Ru(CO)3/RuAl(110) with mixed Al/Ru termination / rev-vdW-DF2 / shortest bond from adsorbate Ru to surface Al: 2.46 Å / shortest bond from adsorbate Ru to surface Ru: 2.72 Å / shortest bond from adsorbate C to surface Ru: 1.99 Å / shortest bond from adsorbate C to surface Al: 2.29 Å / shortest bond from adsorbate O to surface Ru: 2.27 Å / longest Ru-C bond length within the adsorbate: 2.43 Å